DFT results

MACE-MPA-0 (machine-learned potential) gives AgOSY (space group R-3m, No. 166) (remark: without LO-TO splitting) a highest zone-center phonon frequency of 462 cm-1.
r²SCAN predicts that AlCd2N4P (space group Pmn21, No. 31) has a volume of 12.1 Å³/atom.
SevenNet-0 (machine-learned potential) gives Zr2CuZn (space group P4/mmm) (on the lattice of Zr2AuZn) (remark: without LO-TO splitting) a highest zone-center phonon frequency of 128 cm-1.
r2SCAN+SOC predicts that Co2Mg6Ni3Rh (space group Immm, No. 71) has a volume of 13.7 Å³/atom.